Computed values

monoclinic hafnium(IV) oxide, substitutional tellurium on the oxygen site (TeO), on the O site with 4 Hf neighbours at a mean 2.20 Å, net spin 0 μB at charge +4 and 1 μB at charge +3 by r²SCAN (remark: it has rearranged away from the named sites; one charge is never the lowest (negative U); an unsure charge correction; the host also self-traps holes; such barriers missed their lab check, and real ones can be far lower) → height of the crossing point above the initial-state minimum in the configuration coordinate diagram, hole capture at q = +3 0.08 eV, Marcus barrier for hole capture in charge state +3 0.08 eV